Calculated properties

Within TASK, interstitial H at the interfaces of SiO2 with both polar surfaces of 4H-SiC (1.2 Å into the amorphous SiO2 from interface 1, the Si face, (0001), of 4H-SiC against SiO2, bonded to 1 C at charge +2, bonded to 1 Si at charge -1) (remark: one site in one model; shallow levels aren't counted; includes a wider rearrangement of the stack) is found to have a stable charge with the Fermi level at the VBM of 4H-SiC of 1 e and a stable charge with the Fermi level at the CBM of 4H-SiC of -1 e.